Task: estimate the r2SCAN meta-GGA result for Cs2Fe2K4O5 in C2/m.
Answer: maximum atomic magnetic moment μ_max 3.08 Bohr magnetons, μ_0M_s 0.00 T and lowest energy among non-FM spin configurations, referenced to FM -110 meV per magnetic atom

Q: What does DFT (PBE) give for NaNiFeF6 in R3?
A: The crystallographic density D_x is 3.55 g/cm^3, the decomposition energy ΔE_d (compound minus competing phases) is 14 meV/atom and the E_coh is 4.13 eV per atom.

Task: estimate the QSGW with the vertex result for LiClO4 in I-42m.
Answer: quasiparticle band gap from QSGW including vertex corrections 10.77 eV and minimum direct band gap from QSGW with vertex corrections 11.46 eV

Q: What does DFT (PBE) give for AsBaFRh in P4/nmm?
A: The formation energy from the elements is -1.97 eV per atom.